compound & system & functional & remark & result \\
\hline
reaction Ru(C2H5)Cp(CO)2* → Ru(cyclo[CCHCHCHCH])(C2H5)(CO)2* + H* on Ru(0001) precovered with 10.1 H per nm² & supercell area of 1.59 nm² & rev-vdW-DF2 & this method missed its lab check on clean surfaces' barriers; the search may have missed a lower arrangement of the layer & activation barrier relative to the adsorbed reactant 0.41 eV; E$_{TS}$ − E(gas-phase reactant) -2.05 eV; transition-state destabilisation relative to the clean surface, both energies referenced to the gas (positive = less stable) 0.57 eV \\
dissociation of adsorbed cyclo[C(CH$_2$CH$_3$)CH$_2$CH$_2$CH$_2$CH$_2$CH] into cyclo[C(CH$_2$CH$_3$)CH$_2$CH$_2$CH$_2$CHCH]* and H* on Mo(321) & - & r²SCAN+rVV10//rev-vdW-DF2 & the same calculation in rev-vdW-DF2 missed its lab check & activation barrier relative to the adsorbed reactant 0.25 eV; E$_{TS}$ − E(gas-phase reactant) -2.02 eV \\